Simulation summary

Mo2VReTe8 (space group Imm2), -2% biaxial strain in the (010) plane by GW (G0W0@r2SCAN) → calculated E<sub>g</sub> 0.98 eV